First-principles data

MnCoPd2Ni8 (P-1) | r²SCAN | average DOS within approximately ±0.4 eV of the Fermi level 0.898 states/eV per atom | spin polarization near E$_F$ -66.19 % | largest local spin magnetic moment μ$_{spin}$ 3.692 μB
Pt$_4$Cu$_2$Al$_9$ (P3m1), neutral missing Al atom (site 8 of 9), 45-atom simulation cell | r²SCAN | average DOS within approximately ±0.4 eV of the Fermi level 0.204 states/eV per atom
C15 ZrCo$_2$ (Fd-3m), substitutional Y on the Zr site, 1 out of 8 | GGA-PBEsol | average DOS within approximately ±0.4 eV of the Fermi level 1.248 states/eV per atom
Au$_3$Sb$_2$ (P2$_1$/c), neutral Sb self-interstitial, 30-atom simulation cell | HSE06 (remark: doubtful: the cell, or its vacuum, may be too small for this result) | average DOS within approximately ±0.4 eV of the Fermi level 0.342 states/eV per atom
Rb$_3$PtO$_4$ (I4/mmm), neutral missing Rb atom (8-fold site), 32-atom simulation cell | HSE06 (remark: doubtful: the run may have ended in a false, metastable or unconverged electronic or spin state) | average DOS within approximately ±0.4 eV of the Fermi level 0.451 states/eV per atom
Sn$_3$Ge$_{13}$ (Cm), neutral missing Sn atom (site 1 of 3), 48-atom simulation cell | GGA-PBEsol | average DOS within approximately ±0.4 eV of the Fermi level 0.164 states/eV per atom
CuGa$_4$Al (I4/mcm), substitutional Sn on the Al site, 1 out of 4 | BEEF-vdW | average DOS within approximately ±0.4 eV of the Fermi level 0.347 states/eV per atom
BaPd$_6$Ge$_4$ (P-6m2), neutral missing Ge atom (9-fold site), 33-atom simulation cell | optB88-vdW | average DOS within approximately ±0.4 eV of the Fermi level 0.427 states/eV per atom